- the reaction Co(CH2CHCH2)(CO)3* → Co(CO)3* + CH2CHCH2* on Co(0001): optB88-vdW//rev-vdW-DF2 (remark: the same calculation in rev-vdW-DF2 missed its lab check; a ligand is bound by another atom than usual; it probably has a faster way to split) barrier height from the adsorbed reactant to the transition state 0.27 eV
- dissociation step *Rh(CO)2 → *Rh(CO) + *CO on the (100) facet of Rh: r2SCAN+rVV10//rev-vdW-DF2 (remark: the same calculation in rev-vdW-DF2 missed its lab check; an earlier saddle may be higher) barrier height from the adsorbed reactant to the transition state 0.11 eV
- decomposition of SiH3CH3* to CH3* + SiH3* on C54-structured TiSi2(111) with Si termination and a precoverage of 10.3 Cl/nm², 1.36 nm² cell: RPBE//rev-vdW-DF2 (remark: the surface itself rearranges; the layer rearranges into a lower form than its reference; the layer has a lower arrangement that the search missed; the barrier may be too high, as the path starts above the reactants' lowest state; counts from the reactant's rearranged layer; the top may be too high, as its layer is in a higher form than the reactant's; may include a further rebuilding of the surface; the reactant is unbound in this method, so this means little) barrier height from the adsorbed reactant to the transition state 4.06 eV
- Cu(111)-mediated dissociation SiH3N(C(CH3)(NCH(CH3)2))(CH(CH3)2)_ad → SiH2N(C(CH3)(NCH(CH3)2))(CH(CH3)2)_ad + H_ad: r2SCAN+rVV10//rev-vdW-DF2 (remark: the same calculation in rev-vdW-DF2 missed its lab check; a lower, chelated state may have been missed) barrier height from the adsorbed reactant to the transition state 0.03 eV
- reaction HfCp2(NH)Cl2* → HfCp2(NH)Cl* + Cl* on Hf/N-terminated HfN(100): rev-vdW-DF2 (remark: this method missed its lab check; the saddle has no imaginary mode on a rigid slab) barrier height from the adsorbed reactant to the transition state 0.33 eV
- reaction Mo((CH3)3CN)2(N(CH3)2)* → Mo((CH3)3CN)(N(CH3)2)* + (CH3)3CN* on Mo/Si-terminated tetragonal MoSi2(110): rev-vdW-DF2 (remark: this method missed its lab check; the saddle has no imaginary mode on a rigid slab) barrier height from the adsorbed reactant to the transition state 0.69 eV
- reaction Co(Me-amd)2* → Co(CH3NC(CH2)NCH3)(Me-amd)* + H* on Si-terminated CoSi2(111) precovered with 2.7 N(CH3)2 per nm², 1.49 nm² cell, Me-amd: N,N'-dimethylacetamidinate: RPBE//rev-vdW-DF2 (remark: an adsorbed state may be short-lived; the reactant is unbound in this method, so this means little) barrier height from the adsorbed reactant to the transition state 1.08 eV
- SiCl4* → SiCl3* + Cl* on I-precovered, Si-terminated TaSi2(10-12) (6.5 I/nm²), 1.53 nm² cell: rev-vdW-DF2 (remark: this method missed its lab check on clean surfaces' barriers; the surface itself rearranges; an adsorbed state may be short-lived; the barrier may be too high, as the path starts above the reactants' lowest state; the layer rearranges into a higher form than its reference, and a lower one may exist; the search may have missed a lower arrangement of the layer; DFT didn't follow the whole path) barrier height from the adsorbed reactant to the transition state 2.96 eV
- reaction Ti(CH3)2(Cp)* → Ti(CH3)2* + (Cp)* on Si/Ti-terminated Ti5Si3(0001): RPBE//rev-vdW-DF2 (remark: the program warned about an electronic state; the saddle has no imaginary mode on a rigid slab; the barrier may be far too high, as the path may not begin at the reactant's lowest pose; an earlier saddle may be higher) barrier height from the adsorbed reactant to the transition state 0.70 eV
- fragmentation of surface-bound [Al(CH3CH(CH2)CH3)2(acac)] into Al(CH3CH(CH2)CH3)2 and acac adsorbates on the aluminum/ruthenium-terminated (110) facet of RuAl, acac: acetylacetonate: rev-vdW-DF2 (remark: this method missed its lab check; the barrier may be too low, as DFT didn't follow the whole path; DFT didn't follow the whole path) barrier height from the adsorbed reactant to the transition state 1.00 eV, energy of the activated complex relative to the reactant in the gas phase -1.47 eV
- elementary step CHNH2* → CHNH* + H* on the Al/Cu-terminated θ-CuAl2(101) surface: r2SCAN+rVV10//rev-vdW-DF2 (remark: the same calculation in rev-vdW-DF2 missed its lab check) barrier height from the adsorbed reactant to the transition state 1.06 eV
- the reaction Ir(C2H4)2(Cp)* → Ir(cyclo[CCHCHCHCH])(C2H4)2* + H* on Ir(111) precovered with 1.2 (Cp) per nm², 1.61 nm² cell: r2SCAN+rVV10//rev-vdW-DF2 (remark: the same calculation in rev-vdW-DF2 missed its lab check on clean surfaces' barriers) barrier height from the adsorbed reactant to the transition state 0.17 eV
- reaction Al(N(CH3)2)3* → Al(N(CH3)2)2* + N(CH3)2* on Al/Ni-terminated NiAl(110) precovered with 1.2 iPr-dad per nm², 1.64 nm² cell, iPr-dad: 1,4-diisopropyl-1,4-diazabutadiene: optB88-vdW//rev-vdW-DF2 (remark: the same calculation in rev-vdW-DF2 missed its lab check on clean surfaces' barriers) barrier height from the adsorbed reactant to the transition state 0.96 eV, ΔETS relative to the clean surface (gas-phase reference for both) 0.66 eV
- reaction H2* → 2 H* on Ni-terminated δ-Ni2Si(100) (axes b < a < c) precovered with 2.9 PF3 per nm², 1.05 nm² cell: optB88-vdW//rev-vdW-DF2 (remark: the same calculation in rev-vdW-DF2 missed its lab check on clean surfaces' barriers) barrier height from the adsorbed reactant to the transition state 0.45 eV, reverse barrier height, Eb,rev, from products at infinite separation on the surface 0.45 eV, energy of the activated complex relative to the reactant in the gas phase -0.11 eV, ΔETS relative to the clean surface (gas-phase reference for both) -0.07 eV
- SiH2Cl2* dissociation to SiH2Cl* and Cl* on the Ni/Si-terminated NiSi(111) surface at a preadsorbed CO coverage of 8.6 nm⁻², 1.16 nm² cell: RPBE//rev-vdW-DF2 (remark: the surface itself rearranges; the barrier may be too high, as the path starts above the reactants' lowest state; the layer rearranges into a higher form than its reference, and a lower one may exist; the reactant is unbound in this method, so this means little) barrier height from the adsorbed reactant to the transition state 3.88 eV
- Si3H8* dissociation to SiH3SiHSiH3* + H* on the (111) face of Si-terminated NiSi2 carrying 7.8 CO per nm², 1.15 nm² cell: optB88-vdW//rev-vdW-DF2 (remark: the same calculation in rev-vdW-DF2 missed its lab check on clean surfaces' barriers; the surface itself rearranges; the layer rearranges into a lower form than its reference; an adsorbed state may be short-lived; the layer has a lower arrangement that the search missed; counts from the reactant's rearranged layer; the top may be too high, as its layer is in a higher form than the reactant's; the layer is metastable) barrier height from the adsorbed reactant to the transition state 0.56 eV
- the reaction HCOOH* → CHOH* + O* on Ru(10-15) precovered with 1.8 PhEt per nm², 1.69 nm² cell, PhEt: ethylbenzene: optB88-vdW//rev-vdW-DF2 (remark: the same calculation in rev-vdW-DF2 missed its lab check on clean surfaces' barriers; an adsorbed state may be short-lived) barrier height from the adsorbed reactant to the transition state 0.74 eV
- the reaction Al(CH3)Cl* → Al(CH3)* + Cl* on Ni(111): RPBE//rev-vdW-DF2 (remark: the saddle is mainly another motion than the bond's breaking) barrier height from the adsorbed reactant to the transition state 0.12 eV
- reaction Al(N(CH3)2)(dmap)* → Al(N(CH3)2)* + dmap* on Al-terminated Ni2Al3(10-11), dmap: 1-dimethylamino-2-propoxide: rev-vdW-DF2 (remark: this method missed its lab check) barrier height from the adsorbed reactant to the transition state 1.79 eV
- surface reaction MoCl5_ads → MoCl4_ads + Cl_ads on Mo(321) with 10.8 × 10¹⁴ cm⁻² of preadsorbed NH, 1.11 nm² cell: optB88-vdW//rev-vdW-DF2 (remark: the same calculation in rev-vdW-DF2 missed its lab check on clean surfaces' barriers; the layer rearranges into a higher form than its reference, and a lower one may exist; the saddle has no imaginary mode on a rigid slab) barrier height from the adsorbed reactant to the transition state 0.23 eV
- the reaction AlH3F* → AlH3* + F* on Al-terminated D023-ZrAl3(110): optB88-vdW//rev-vdW-DF2 (remark: the same calculation in rev-vdW-DF2 missed its lab check) barrier height from the adsorbed reactant to the transition state 0.17 eV
- reaction SiH3Cl* → SiH3* + Cl* on Si-terminated IrSi(011) (axes b < a < c) precovered with 5.1 F per nm², 1.57 nm² cell: optB88-vdW//rev-vdW-DF2 (remark: the same calculation in rev-vdW-DF2 missed its lab check on clean surfaces' barriers; it may split as it lands) barrier height from the adsorbed reactant to the transition state 1.78 eV
- reaction Ti(CH3CH(CH3)O)2* → TiO(CH3CH(CH3)O)* + CH3CHCH3* on N/Ti-terminated TiN(100): RPBE//rev-vdW-DF2 (remark: the barrier may be too low, as DFT didn't follow the whole path) barrier height from the adsorbed reactant to the transition state 1.25 eV
- reaction Pt(CH3)3(Cp)* → Pt(cyclo[CCHCHCHCH])(CH3)3* + H* on Si-terminated PtSi(011) (axes b < a < c) precovered with 2.5 H per nm², 1.58 nm² cell: RPBE//rev-vdW-DF2 (remark: the reactant is unbound in this method, so this means little) barrier height from the adsorbed reactant to the transition state 0.88 eV
- the reaction WOCl4* → WOCl3* + Cl* on Si-terminated tetragonal WSi2(112) precovered with 14.5 Si per nm², 1.24 nm² cell: rev-vdW-DF2 (remark: this method missed its lab check on clean surfaces' barriers; the surface itself rearranges; the layer rearranges into a lower form than its reference; the search may have missed a lower arrangement of the layer; the barrier may be too low, as DFT didn't follow the whole path) barrier height from the adsorbed reactant to the transition state 0.05 eV, reverse barrier height, Eb,rev, from products at infinite separation on the surface 1.22 eV
- HfSi(210) surface reaction SiCl2F2* → SiClF2* + Cl* (Si-terminated slab, cell edges b < c < a): optB88-vdW//rev-vdW-DF2 (remark: the same calculation in rev-vdW-DF2 missed its lab check; DFT didn't follow the whole path) barrier height from the adsorbed reactant to the transition state 0.35 eV, energy of the activated complex relative to the reactant in the gas phase -0.28 eV
- reaction SiHCl3* → SiCl3* + H* on Si-terminated MnP-type RhSi(011) (axes b < a < c) precovered with 10.1 F per nm², 1.58 nm² cell: rev-vdW-DF2 (remark: this method missed its lab check on clean surfaces' barriers; the surface itself rearranges; the layer rearranges into a lower form than its reference; the layer has a lower arrangement that the search missed; counts from the reactant's rearranged layer; the top may be too high, as its layer is in a higher form than the reactant's; may include a further rebuilding of the surface) barrier height from the adsorbed reactant to the transition state 0.68 eV
- CCHCHCC* → CHCHC* + C2* on the Sc/Si-terminated ScSi(010) surface (lattice parameters c < a < b): RPBE//rev-vdW-DF2 barrier height from the adsorbed reactant to the transition state 1.00 eV
- reaction Sc(Me-amd)3* → Sc(CH3NC(CH3)NCH2)(Me-amd)2* + H* on Al/Sc-terminated Al3Sc(111) precovered with 10.3 Sc per nm², 2.03 nm² cell, Me-amd: N,N'-dimethylacetamidinate: RPBE//rev-vdW-DF2 (remark: the surface itself rearranges; the barrier may be too high, as the path starts above the reactants' lowest state) barrier height from the adsorbed reactant to the transition state 0.60 eV
- SiH3N(CH3)2* → N(CH3)2* + SiH3* on PF3-precovered (4.3 nm⁻²) Co/Si-terminated CoSi(100), 1.17 nm² cell: rev-vdW-DF2 (remark: this method missed its lab check on clean surfaces' barriers; an adsorbed state may be short-lived; only an estimate, as no saddle converged) barrier height from the adsorbed reactant to the transition state 2.01 eV
- Ta(N(CH3)2)5(NH3)* → Ta(N(CH3)2)5* + NH3* on N-terminated ε-TaN(10-11): RPBE//rev-vdW-DF2 barrier height from the adsorbed reactant to the transition state 1.40 eV